Calculated properties

BiAsS (space group C2/m, monoclinic), at 1 GPa
functional: rVV10
remark: without LO-TO splitting
maximum zone-center phonon frequency (no LO-TO splitting): 201 cm-1